Calculated properties

compound; space group; system; experiment; functional; remark; result
In2AlN3(100); I-4m2; thickness t = 8.4 Å; -; hybrid DFT (HSE06); -; VBM depth below vacuum 5.75 eV
Ta2PdS6; C2/m; -; -; MS1; -; electronic DOS in a window of about ±0.4 eV centered on the Fermi energy 0.092 states/eV per atom
Ta8Pt(100); I4/mmm; thickness t = 19.2 Å; -; optB88-vdW; -; electronic DOS in a window of about ±0.2 eV centered on the Fermi energy 0.879 states/eV per atom
BeCd3S4(100); I-42m; thickness t = 5.6 Å; -; DFT (PBEsol); -; calculated energy band gap 0.66 eV
ZrNi4P2(001); P4_2/mnm; thickness t = 7.1 Å; -; DFT (LDA); -; work function 4.75 eV
Sr10TeSSe8; Cmmm; -; -; DFT (PBEsol); -; cell volume per atom 30.2 A^3/atom
Y6SnP2S3; P-1; neutral S on the P site, 36-site supercell, all Δμ = 0 relative to the elemental phases; -; DFT (r2SCAN); -; formation enthalpy -0.70 eV
MgTe (magnesium telluride); P4_2/mnm; (100) surface, thickness t = 3.9 Å; bulk MgTe (phase not stated): band gap 3.49 eV; TASK; -; calculated energy band gap 4.99 eV
Y3ScC2Se2(11-20); P3m1; thickness t = 3.7 Å; -; DFT (LDA); -; calculated energy band gap 1.24 eV
TiNbFe4(10-10); P-3m1; thickness t = 12.1 Å; -; DFT (PBEsol); doubtful; calculated energy band gap 0.00 eV
K3WS4; I-43m; neutral vacancy on the W sublattice, 32-site supercell, all Δμ = 0 relative to the elemental phases; -; hybrid DFT (HSE06); doubtful: it includes the strain energy of another functional's geometry; formation enthalpy 4.35 eV
BaSrCa2Zr2Ti2O12; R3m; -; -; LAK; doubtful: it includes the strain energy of another functional's geometry; formation enthalpy -3.49 eV atom⁻¹
ZrS (zirconium monosulfide); P4/nmm; substitutional Ag on the Zr site, site fraction 1/16; -; PET-OMAD-S (machine-learned potential); -; ΔE_sub 2.58 eV
MnRuCoGa; F-43m; neutral Co on the Mn site, supercell of 32 atoms; -; DFT (r2SCAN); -; "mean outward displacement of first-shell atoms from the defect site -0.024 Å; largest displacement of a host atom 0.040 Å"
TiWMn4; F-43m; neutral interstitial H atom, supercell of 24 atoms; -; r²SCAN+SOC; -; electronic DOS in a window of about ±0.4 eV centered on the Fermi energy 1.242 states/eV per atom
Sc2HfIr3; P4/mmm; -; -; hybrid DFT (HSE06); -; electronic DOS in a window of about ±0.2 eV centered on the Fermi energy 0.192 states/eV per atom
LaRhSi2; P21/m; neutral Rh-on-Si antisite (3-fold site), 32-atom cell; -; DFT (r2SCAN); -; electronic DOS in a window of about ±0.4 eV centered on the Fermi energy 0.481 states/eV per atom
VRh3; P6_3/mmc; -; -; DFT (LDA); -; electronic DOS in a window of about ±0.2 eV centered on the Fermi energy 0.642 states/eV per atom
YPd2ZnGa2(11-20); P-3m1; thickness t = 8.5 Å; -; rev-vdW-DF2; -; calculated energy band gap 0.00 eV
Bi2Sb4S2Te7; P3m1; Cl substituting for Te (site 5 of 7), 1 in 21; -; rVV10; -; calculated E_LUMO − E_HOMO 0.000 eV
Ta2NbWC2; P3m1; neutral Nb on the W site, supercell of 24 atoms; -; DFT (r2SCAN); -; "mean outward displacement of first-shell atoms from the defect site 0.023 Å; largest displacement of a host atom 0.025 Å"
Li2MgRuO4; P2/m; neutral Mg on the Li site (site 1 of 2), supercell of 32 atoms; -; CAM-B3LYP; doubtful; calculated largest gap near EF 4.117 eV
HfPTe; Immm; (100) surface, 10.8 Å film; -; DFT (r2SCAN); -; "average nearest-neighbor distance 2.554 Å; geometric slab thickness excluding atomic radii 10.10 Å; minimum nearest-neighbour distance 2.090 Å"
Ta3Bi2S6; P6_3/mcm; substitutional Fe on the Bi site, site fraction 1/8; -; hybrid DFT (HSE06); -; maximum site-projected spin moment 2.574 μB